* Si5Sn [I-4m2]: DFT-PBEsol formation energy 0.09 eV/atom
* CdGa4Sb4Te [R3m]: PET-OMAD-S (machine-learned potential) (remark: without LO-TO splitting) highest zone-center phonon frequency 213 cm-1
* BaCaO2 [P63/mmc]: r2SCAN+D3(BJ)-ATM lowest optical phonon at the zone centre (negative if imaginary) 69.68 cm⁻¹, mean electronic relative permittivity 3.984, long-wavelength refractive index (mean over directions) 1.996, birefringence (extraordinary less ordinary index) 0.008
* vanadium molybdenum oxide (V2MoO8) [Cmm2]: PBEsol+U calculated smallest direct gap 1.731 eV
* barium titanium oxide (BaTi2O5) [Pmmn]: GW (G0W0@HSE06) calculated smallest direct gap 5.974 eV
* scandium aluminum nitride (ScAlN2) [P3m1], uniaxial strain ε = -1.5% along [11-20]: DFT-HSE06 calculated band gap 4.37 eV
* Zr-Ru-In compound Zr2Ru3In [P4/mmm], with the lattice vectors of Ta2Ru3In: DFT-PBEsol density of states within about 0.2 eV of the Fermi level 0.358 states/eV per atom, Drude plasma energy (mean over directions) 4.852 eV, Drude plasma energy (in the basal plane) 4.890 eV, Drude plasma energy (along c) 4.775 eV, resistivity times mean free path, ρλ (mean over directions) 14.19 10⁻¹⁶ Ω m², resistivity times mean free path, ρλ (in the basal plane) 14.55 10⁻¹⁶ Ω m²
* Ag-Ir-Cu compound AgIr2Cu [P4/mmm]: DFT (LDA) volume 13.8 Å³/atom
* FrKI2 [R-3m], +3% biaxial strain in the (0001) plane: DD-r2SCANH calculated band gap 6.08 eV
* Ni-Au-Ga compound Ni2AuGa [Cmmm]: LAK (remark: doubtful: it includes the strain energy of another functional's geometry) formation energy -0.04 eV/atom
* Sr-La-Pt-Zn compound SrLaPt2Zn2 [P-3m1]: BEEF-vdW lowest optical phonon at the zone centre (negative if imaginary) 49.45 cm⁻¹
* Hf-Pd-Ag-Al compound HfPdAgAl [F-43m]: HISS+SOC (remark: without LO-TO splitting) highest zone-center phonon frequency 228 cm-1